crystal; space group; case; functional; result
Ga3AlO6; R3; -3% biaxial strain in the (0001) plane; PBE; "lattice parameter a 4.851 Å; length of lattice vector c 13.78 Å; density 5.892 g cm⁻³; average nearest-neighbour interatomic distance 1.896 Å; shortest O nearest-neighbour distance 1.866 Å; distance from oxygen to the furthest atom in its first coordination sphere 2.102 Å"
Hf9MnO20; C2/m; -; PBE+U; formation energy from the elements -3.8 eV atom⁻¹
MoReS2Se2; Cm; +3% biaxial strain in the (100) plane; optB88-vdW; calculated E_gap 0.0 eV
SrAl2TiO6; I-42m; -; HSEsol; calculated E_gap 2.9 eV